DFT results

Within PBEsol, LiOH [R3m] (remark: doubtful) is found to have an avg. NN distance r_NN of 1.297 angstrom.
Within r²SCAN, wurtzite InSb [P63mc] (+1.12% shear strain between [11-20] and [0001]) is found to have an avg. NN distance r_NN of 2.834 angstrom, a shortest bond length from Sb to its first coordination sphere of 2.834 angstrom and a longest Sb–neighbour distance in the first coordination sphere of 2.847 angstrom.
ZrMnIrSn [F-43m] (on the lattice of TiMnIrSn) was studied in r²SCAN, where its avg. NN distance r_NN equals 2.685 angstrom and its mean Zr-site bond distance (CN = 8) equals 2.685 angstrom.
Ga5Cd3Mg [Fmm2] (+2.4% shear deformation between [100] and [001]) was studied in r²SCAN, where its avg. NN distance r_NN equals 2.921 angstrom, its shortest bond length from Mg to its first coordination sphere equals 2.937 angstrom and its longest Mg–neighbour distance in the first coordination sphere equals 3.071 angstrom.
Within r²SCAN, Au3Hf5 [P4/mmm] (+3% shear deformation between [110] and [001]) is found to have an avg. NN distance r_NN of 2.894 angstrom, a shortest bond length from Hf to its first coordination sphere of 2.879 angstrom and a longest Hf–neighbour distance in the first coordination sphere of 3.232 angstrom.
Within PBEsol, V2HfN3 [P2_1/m] (same cell size and shape as HfTi2N3) is found to have an avg. NN distance r_NN of 2.047 angstrom and a mean V-site bond distance (CN = 6) of 2.143 angstrom.
Within r²SCAN, fluorite-type Sn2Pt (+4.5% shear deformation between [110] and [001]) is found to have an avg. NN distance r_NN of 2.770 angstrom, a shortest bond length from Pt to its first coordination sphere of 2.770 angstrom and a longest Pt–neighbour distance in the first coordination sphere of 2.845 angstrom.
CuNi2Zr [I4/mmm] (same cell size and shape as ZrPd2Cu) was studied in r²SCAN, where its avg. NN distance r_NN equals 2.793 angstrom and its mean Ni-site bond distance (CN = 12) equals 2.801 angstrom.
Within HSE06, RhAuRb2F6 [Fm-3m] (same cell size and shape as Rb2AgRhF6) is found to have an avg. NN distance r_NN of 2.249 angstrom and a mean Au-site bond distance (CN = 6) of 2.408 angstrom.
BeCu2PbSe4 [Ama2] (+4.5% shear strain between [010] and [001]) was studied in r²SCAN, where its avg. NN distance r_NN equals 2.361 angstrom, its shortest bond length from Se to its first coordination sphere equals 2.255 angstrom and its longest Se–neighbour distance in the first coordination sphere equals 2.464 angstrom.
Within PBEsol, W3MoCu2Ga10 [P4/mmm] (on the lattice of W3MoCu2Al10) is found to have an avg. NN distance r_NN of 2.651 angstrom and a mean Ga-site bond distance (CN = 12) of 2.747 angstrom.
Within PBEsol, NaAuSe [P63/mmc] (on the lattice of NaAuTe) is found to have an avg. NN distance r_NN of 2.926 angstrom and a mean Se-site bond distance (CN = 3) of 2.685 angstrom.
Pb3TaZr2O9 [P-3m1] (on the lattice of Pb3TaTi2O9) was studied in r²SCAN, where its avg. NN distance r_NN equals 2.132 angstrom and its mean Zr-site bond distance (CN = 6) equals 2.019 angstrom.
Within r2SCAN+D3(BJ), Nb3TeS5 [P31m] (same cell size and shape as Zr3TeS5) is found to have an avg. NN distance r_NN of 2.485 angstrom and a mean Nb-site bond distance (CN = 6) of 2.593 angstrom.
Sn2PdCa [Cmcm] (same cell size and shape as BaPdSn2) was studied in r²SCAN, where its avg. NN distance r_NN equals 2.897 angstrom and its mean Ca-site bond distance (CN = 15) equals 3.688 angstrom.
AlNb2C [P6_3/mmc] (same cell size and shape as Nb2InC) was studied in PBEsol, where its avg. NN distance r_NN equals 2.394 angstrom and its mean Al-site bond distance (CN = 12) equals 3.067 angstrom.
Ag3CuZn [Cm] (same cell size and shape as ZnAuAg3) was studied in r²SCAN, where its avg. NN distance r_NN equals 2.746 angstrom and its mean Cu-site bond distance (CN = 12) equals 2.851 angstrom.
Within r²SCAN, LaB4C4 [P-6m2] (+2.4% biaxial strain in the (0001) plane, other dimensions held) is found to have an avg. NN distance r_NN of 1.721 angstrom, a shortest bond length from C to its first coordination sphere of 1.568 angstrom and a longest C–neighbour distance in the first coordination sphere of 1.605 angstrom.
Within r²SCAN, AgY4Mg3 [P4/mmm] (same cell size and shape as Mg3La4Ag) is found to have an avg. NN distance r_NN of 3.374 angstrom and a mean distance between the Y site and its first-shell neighbors of 3.537 angstrom.
Within r²SCAN, Cu6MoO8 [Pm-3] (-3.6% uniaxial strain along [110], other dimensions held) is found to have an avg. NN distance r_NN of 1.925 angstrom, a shortest bond length from Mo to its first coordination sphere of 2.128 angstrom and a longest Mo–neighbour distance in the first coordination sphere of 2.147 angstrom.
Within HSE06, baddeleyite (zirconium oxide) (+3% shear deformation between [010] and [100]) is found to have an avg. NN distance r_NN of 2.080 angstrom, a shortest bond length from Zr to its first coordination sphere of 2.026 angstrom and a longest Zr–neighbour distance in the first coordination sphere of 2.287 angstrom.
Pt5Ta4 [I4/mmm] (same cell size and shape as Ta4Co5) was studied in r²SCAN, where its avg. NN distance r_NN equals 2.639 angstrom and its mean Pt-site bond distance (CN = 12) equals 2.664 angstrom.
Within r²SCAN, BiInO3 [Pna21] (+1.6% uniaxial strain along [010], other dimensions held) is found to have an avg. NN distance r_NN of 2.167 angstrom, a shortest bond length from O to its first coordination sphere of 2.145 angstrom and a longest O–neighbour distance in the first coordination sphere of 2.524 angstrom.
Within HSE06+D3, In2BaO4 [R-3m] (+1.8% shear deformation between [1-100] and [11-20]) is found to have an avg. NN distance r_NN of 2.109 angstrom, a shortest bond length from Ba to its first coordination sphere of 2.630 angstrom and a longest Ba–neighbour distance in the first coordination sphere of 2.630 angstrom.
Within HSE06, anatase titanium(IV) oxide (+1.12% shear deformation between [001] and [100]) is found to have an avg. NN distance r_NN of 1.928 angstrom, a shortest bond length from Ti to its first coordination sphere of 1.928 angstrom and a longest Ti–neighbour distance in the first coordination sphere of 1.980 angstrom.
Zn2ScCaGe2 [P-3m1] (same cell size and shape as CaScCu2Ge2) was studied in r²SCAN, where its avg. NN distance r_NN equals 2.613 angstrom and its mean Zn-site bond distance (CN = 3) equals 2.451 angstrom.
ordered Ge0.75Si0.25 [C2/m] (uniaxially strained by +1.5% along [100], zero transverse strain) was studied in r²SCAN, where its avg. NN distance r_NN equals 2.422 angstrom, its shortest bond length from Si to its first coordination sphere equals 2.383 angstrom and its longest Si–neighbour distance in the first coordination sphere equals 2.429 angstrom.
Within HSE06, GaFeRbF6 [P312] (+3.6% shear deformation between [0001] and [1-100]) is found to have an avg. NN distance r_NN of 2.019 angstrom, a shortest bond length from Rb to its first coordination sphere of 2.786 angstrom and a longest Rb–neighbour distance in the first coordination sphere of 2.910 angstrom.
Al2F3 [C2/m] (on the lattice of In2F3) was studied in r²SCAN, where its avg. NN distance r_NN equals 1.883 angstrom and its mean Al-site bond distance (CN = 5) equals 2.394 angstrom.
V2TaS3Se3 [Cm] (same cell size and shape as TaMo2S3Se3) was studied in rev-vdW-DF2, where its avg. NN distance r_NN equals 2.435 angstrom and its mean V-site bond distance (CN = 6) equals 2.454 angstrom.
ZnAsP [P3m1] (on the lattice of ZnSbP) was studied in r²SCAN, where its avg. NN distance r_NN equals 2.610 angstrom and its mean As-site bond distance (CN = 6) equals 2.737 angstrom.
gamma-titanium monoaluminide [P4/mmm] (+1.5% shear deformation between [110] and [001]) was studied in r²SCAN, where its avg. NN distance r_NN equals 2.812 angstrom, its shortest bond length from Ti to its first coordination sphere equals 2.812 angstrom and its longest Ti–neighbour distance in the first coordination sphere equals 2.863 angstrom.